the study of adsorption in HSE06+D4 (starting from r2SCAN+rVV10's structures) predicts that CoSbAs (100) (space group P21/c) has an E_ads(H) from HSE06+D4 of -0.28 eV.
the study of adsorption in HSE06+D4 (starting from r2SCAN+rVV10's structures) predicts that the (11-1) surface of Rb2CrSe3 (space group C2/m) (slab: large) has an E_ads(H) from HSE06+D4 of -0.19 eV.
the study of adsorption in HSE06+D4 (starting from r2SCAN's structures) predicts that Zn12TiS13 (52-70) (space group R3) (remark: on one of two sides that nearly tie) has an E_ads(H) from HSE06+D4 of -0.18 eV.
the study of adsorption in HSE06+D4 (starting from r2SCAN's structures) predicts that MgGa2SiP4 (102) (space group I-42m) (slab: large) has an E_ads(H) from HSE06+D4 of -0.22 eV.